a vacuum-separated ZrO<sub>2</sub> (110) slab containing 4 cation layers and constructed from the monoclinic structure (space group P21/c) (nothing adsorbed on either face) was studied in r2SCAN+rVV10 (remark: not checked against measurements), where its mean cation Bader charge in cation layer 1 (counted from the surface, mean of both faces) equals 2.59 e and its mean cation Bader charge in cation layer 2 (counted from the surface, mean of both faces) equals 2.64 e.

Within transition-state theory on r2SCAN+rVV10, the reaction CH3* + H* → CH4(g) (recombinative desorption) at the two atoms of one dimer (Si-CH3 and Si-H) on otherwise H-covered Si(001)-2×1 (2.36 nm² cell) (remark: this method missed its lab check on barriers) is found to have a log10 of the rate constant of crossing the barrier in s⁻¹ (400 °C) of -7.9, a log10 of the rate constant of crossing the barrier in s⁻¹ (600 °C) of -3.0, a log10 of the rate constant of crossing the barrier in s⁻¹ (800 °C) of 0.1 and a log10 of the rate constant of crossing the barrier in s⁻¹ (1000 °C) of 2.3.

Si-for-Hf substitution at the (100)-plane 180° ferroelectric domain wall in o-phase (Pca2_1) HfO<sub>2</sub> (DW type: tetragonal pattern conserved with no polar-layer offset, charge: 0, defect position in nonpolar parent cell: (0.5, 0, 0.5), DW area per defect: 51 Å², DW motion: O stays in its cation tetrahedron) was studied in LDA on r2SCAN+rVV10 geometries (remark: not checked against measurements; the wall slides freely from some places; the fixed cell favours places midway through a step; depends on the cell's width; a well on the path isn't counted), where its highest overall climb for the wall to pass the defect (easier direction) equals 1.439 eV and its highest overall climb for the wall to pass the defect (harder direction) equals 1.441 eV.

Within rev-vdW-DF2, the reaction TiBr<sub>2</sub>* + H* → TiBr* + HBr* on Al-terminated Al<sub>3</sub>Ti(110) (remark: this method missed its lab check) is found to have an activation barrier from the separately adsorbed reactants of 2.16 eV.

a parallel bilayer of WSe2 in AbA BcB stacking (sites lettered from the bottom, anions in capitals) was studied in HSE06 on r2SCAN+rVV10 geometries (remark: not checked against measurements), where its calculated band gap equals 1.93 eV.

Within PBE0-D3(BJ), the gas-phase reaction AlCl2(OtBu) → AlCl2 + OtBu (remark: not checked against measurements) is found to have a bond dissociation enthalpy at 298 K of 452.0 kJ/mol and a reaction entropy at 298 K and 1 bar of 182 J/(mol K).

Within DFT (r2SCAN), the Al-O pair (Al on Mo's site and interstitial O) in Mo in Im-3m (108-site supercell, 2.57 Å apart, sharing 2 host neighbours, O beside 5 Mo) (remark: not checked against measurements; the interaction reaches far, so further shells and periodic images may matter) is found to have a binding energy (positive if they attract) of 0.224 eV.

the gas-phase protolysis Ir(acac)(cod) + N2H4 → Ir(NH2NH)(cod) + Hacac (Hacac: acetylacetone (enol), acac: acetylacetonate, cod: 1,5-cyclooctadiene) was studied in ωB97X-D3(BJ), where its Ir-O distance (reacting bond in the first reactant) equals 2.06 Å, its Ir-O Mayer bond order (reacting bond in the first reactant) equals 0.87, its Hirshfeld charge on the Ir in the first reactant equals 0.20 e, its H-N distance (reacting bond in the second reactant) equals 1.02 Å and its H-N Mayer bond order (reacting bond in the second reactant) equals 0.99.

Within r2SCAN-D4//ωB97X-D3(BJ), the gas-phase ion-pair formation e⁻ + AlMe2(NCO) → AlMe(NCO)⁺ + CH3⁻ + e⁻ (remark: not checked against measurements) is found to have a thermochemical threshold energy at 0 K of 10.38 eV.

Within r2SCAN+rVV10, monoclinic (P21/c) Hf0.5Zr0.5O2 with Mg on 3.12% of the cation sites and compensating vacancies on 1.56% of the O sites (stress-free, one quasi-random Zr16Hf15MgO63 cell) is found to have a mean Bader charge of Mg of 1.77 e, a mean Bader charge of Hf of 2.72 e, a mean Bader charge of Zr of 2.68 e and a mean Bader charge of O of -1.36 e.

the second intermediate in the aqueous cleavage of the Sn-O bond of Sn(OH)3-OSn(OH)3 (a cluster model of SnO2) by HF2⁻ with NH4⁺ (3 further explicit waters, etchant at 1 mol/L, its parts already together, a path on which the metal first binds the new group; at this point: with the bond whole and a new group other than water on the metal) was studied in B3LYP-D4/C-PCM, where its Sn-O distance (bond to the leaving group) equals 2.119 Å.

the gas-phase reaction Al(CH2CHCH2)I2 → AlI + CH2CHCH2I was studied in PBE0-D3(BJ) (remark: not checked against measurements), where its reaction enthalpy at 298 K equals 260.1 kJ/mol and its reaction entropy at 298 K and 1 bar equals 152 J/(mol K).

Within transition-state theory on HSE06-D3(BJ)//r2SCAN+rVV10, Mo(CO)6 adsorbed on a full inhibitor layer of butylamine (bound by BuNH2 + OH* → C4H10N* + H2O; 3.6 per nm²), less one molecule per cell, on non-crystalline Al<sub>2</sub>O<sub>3</sub> with 7.2 surface OH groups per square nanometer (1.11 nm² periodic slab, gas held at 10 Pa) (remark: not checked against measurements; one patch of a glass that a learned potential made; the slab has a lower form; with estimated vibrations) is found to have a log10 of the equilibrium fractional coverage by the intact molecule, ignoring reactions (250 °C) of -6.6.

Within optB88-vdW//rev-vdW-DF2, the reaction PH* → H* + P* on Ni-terminated δ-Ni2Si(100) (axes b < a < c) (remark: the same calculation in rev-vdW-DF2 missed its lab check) is found to have an activation barrier from the adsorbed reactant of 0.13 eV.

Within r2SCAN-D4/SMD//B3LYP-D4, the aqueous cleavage of the Ge-Ge bond of GeF3-GeH3 (a cluster model of germanium) by HF2⁻ (3 further explicit waters, etchant at 1 mol/L, associative path) (remark: this method missed its lab check; no saddle was found, so a constrained structure stands in for it) is found to have a Gibbs energy of the first transition state relative to the separated reactants (Ge-F forms, 25 °C) of 30.2 kJ/mol.

Within PBE0-D3(BJ)//ωB97X-D3(BJ), the gas-phase ion-pair formation e⁻ + SrCl2 → SrCl⁺ + Cl⁻ + e⁻ (remark: not checked against measurements) is found to have a thermochemical threshold energy at 0 K of 6.85 eV.

Within ωB97M-V/SMD//B3LYP-D4, the Si–N bond-breaking reaction of Si(NH<sub>2</sub>)<sub>2</sub>(OH)-NHSiH<sub>3</sub> (a cluster representing silicon nitride) with HF and acetic acid in water (1 M pre-complexed etchant, +3 explicit H2O, associative route) (remark: this method missed its lab check) is found to have an electronic energy of the third intermediate relative to the separated reactants (adduct) of -135.2 kJ/mol, an electronic energy of the fourth transition state relative to the separated reactants (2 H transfers) of -88.9 kJ/mol, an electronic energy of the fourth intermediate relative to the separated reactants (adduct) of -177.0 kJ/mol, an electronic energy of the fifth transition state relative to the separated reactants (Si-N breaks) of -139.9 kJ/mol and an electronic energy of the product complex relative to the separated reactants of -171.4 kJ/mol.

a Si dangling bond (backed by one Ge, one O and one Si) near the interface of HfO2/SiO2 on Si0.75Ge0.25(001) strained to Si (0.6 Å into the Si0.75Ge0.25 from interface 1, the upper (001) face of Si0.75Ge0.25 against SiO2, total charge 0, reaction: among the atoms of Si-Cl + H2O, a step that breaks Si-Cl and O-H and forms Si-O, Hf-Cl and O-H) was studied in hybrid DFT (HSE06) (remark: one path at one site in one model; a more direct path may be much lower; not checked against measurements), where its energy of the transition state relative to the neutral passivated site alone and H2O in the gas equals 2.26 eV.

Sr<sub>3</sub>Ti<sub>2</sub>O<sub>7</sub> in the Ruddlesden-Popper structure ((001) film clamped to the lattice of SrRuO3, space group I4/mmm, the ideal Ruddlesden-Popper cell's axes a ≤ b, single domain at 0 K and fixed strain) was studied in DFT (LDA) (remark: the same calculation in r2SCAN+rVV10 missed its lab check), where its mean static permittivity equals 116, its static permittivity normal to the film equals 26.1, its static permittivity along a equals 161, its static permittivity along b equals 161 and its static permittivity along c equals 26.1.

Within RPBE//rev-vdW-DF2, the reaction Al(acac)* → Al* + acac* on Al-terminated θ-CuAl2(001) (acac: acetylacetonate) (remark: the surface itself rearranges; DFT didn't follow the whole path) is found to have an activation barrier from the adsorbed reactant of 0.63 eV.

Within DFT (r2SCAN), an O atom (bonded to 1 In and 3 Zn at 1.94 to 2.26 Å) in amorphous In-Zn oxide (In:Zn = 1:2) (defect-free, quenched sample 1) (remark: such values missed their lab check; a learned potential made the glass) is found to have a quadrupole coupling C_Q of ¹⁷O of 3.08 MHz and a field-gradient asymmetry η of 0.70.

perovskite SrTiO3 with 1 Hf for Ti in 4 formula units ((111) film at -2% biaxial strain, space group P1, pseudocubic axes a ≤ b ≤ c, single domain at 0 K and fixed strain) was studied in r2SCAN+rVV10 with PBEsol's Born charges and ε∞ (remark: this method missed its lab check; for one orientation of the dopants; seems to include a switch that may be irreversible; the cell is polar, so this may be a frozen ferroelectric's response; r2SCAN+rVV10 missed a lab check of how strain shifts anatase's soft mode; omits the quantum motion that keeps real SrTiO3 non-polar), where its polarization induced by 1 MV/cm (normal to the film, in the softer sense) equals 24.09 μC/cm² and its energy density stored at 1 MV/cm (normal to the film, in the softer sense) equals 3.66 J/cm³.

the gas-phase dissociative ionization e⁻ + InMe2(dmp) → InMe2 + dmp⁺ (rearranged) + 2 e⁻ (dmp: 3-dimethylaminopropyl) was studied in B2GP-PLYP-D3(BJ)//ωB97X-D3(BJ) (remark: not checked against measurements), where its thermochemical threshold energy at 0 K equals 8.19 eV.

the gas-phase dissociative ionization e⁻ + SH(NMe2) → SH⁺ + NMe2 + 2 e⁻ was studied in PBE0-D3(BJ)//ωB97X-D3(BJ) (remark: not checked against measurements), where its thermochemical threshold energy at 0 K equals 12.79 eV.

Within DFT (r2SCAN), cleavage fracture on (10-10) planes in Ru in P6<sub>3</sub>/mmc, #194 (cleaved between atomic layers spaced 1.56 Å apart) (remark: r2SCAN probably overstates the clean faces' magnetism) is found to have a traction (at a rigid opening of 1.05 Å) of 34.2 GPa, a traction (at a rigid opening of 1.4 Å) of 24.1 GPa, a traction (at a rigid opening of 1.9 Å) of 12.2 GPa, a traction (at a rigid opening of 2.6 Å) of 4.96 GPa and a traction (at a rigid opening of 3.6 Å) of 1.30 GPa.

Within rev-vdW-DF2//r2SCAN+rVV10, the reaction O(surface) + F2(g) → 2 F(surface) + 1/2 O2(g) on SiO<sub>2</sub>(0001) α-quartz slab, initially clean with siloxane termination, following replacement of oxygen by fluorine (1.4 O nm⁻², 2 F for each) (1.44 nm^2 surface supercell) (remark: not checked against measurements) is found to have a mean reaction energy (from zero up to this coverage) of -4.66 eV.

the gas-phase dissociation Si(CH2SiMe3)Cl3 → Si(CH2SiMe3)Cl2 + Cl was studied in ωB97M-V//ωB97X-D3(BJ) (remark: not checked against measurements), where its bond dissociation energy at 0 K equals 4.86 eV.

Within PBE0-D3(BJ), the gas-phase reaction SnCl3(OMe) → SnCl3 + OMe (remark: not checked against measurements) is found to have a bond dissociation enthalpy at 298 K of 275.8 kJ/mol and a reaction entropy at 298 K and 1 bar of 164 J/(mol K).

Within a collision-limit estimate on ωB97M-V//PBE0-D3(BJ), the gas-phase reaction ReI6 → ReI5 + I (remark: not checked against measurements; the functionals disagree widely; spin-contaminated; a species has a lower, rearranged form; at the collision or kT/h limit) is found to have a log10 of an upper bound on the high-pressure rate constant in s⁻¹ (200 °C) of 13.0, a log10 of an upper bound on the high-pressure rate constant in s⁻¹ (300 °C) of 13.1 and a log10 of an upper bound on the high-pressure rate constant in s⁻¹ (400 °C) of 13.1.

A Ga atom (neighbours O at 1.75, 1.76 and 1.79 Å; nearest metal Ga at 3.04 Å; 2.08 Å from the defect) at an O vacancy (charge +2; the missing O was bonded to 2 Ga and 1 Zn; nearest metals Zn at 1.9 Å, Ga at 2.1 Å, Ga at 2.7 Å, In at 3.6 Å and Ga at 3.8 Å) in amorphous InGaZnO4 was studied in DFT (r2SCAN) (remark: such values missed their lab check; a learned potential made the glass; includes a lasting rearrangement of the glass), where its quadrupole coupling C_Q of ⁷¹Ga equals 66.3 MHz and its field-gradient asymmetry η equals 0.20.

Within HSE06-D3(BJ)//r2SCAN+rVV10, (cyclopentadienyl)tris(dimethylamido)hafnium adsorbed on a full inhibitor layer of 2,2,6,6-tetramethyl-3,5-heptanedione (enol) (bound by Hthd + NH2* → C11H19O2* + NH3; 1.7 per nm²) on a-Si<sub>3</sub>N<sub>4</sub> with 4.3 NH<sub>2</sub>/nm² and 4.3 NH/nm² (simulation cell cross-section 1.16 nm²) (remark: not checked against measurements; one patch of a glass that a learned potential made; the slab has a lower form) is found to have a molecular adsorption energy (negative if bound) of -0.75 eV.

gaseous SnH2(OMe)⁺ (singlet, cation of: dihydrido(methoxo)tin) was studied in ωB97X-D3(BJ), where its Hirshfeld charge on the Sn atom equals 0.98 e, its Hirshfeld charge on each lone H on the central Sn equals 0.02 e and its Hirshfeld charge on the methoxo ligand equals -0.03 e.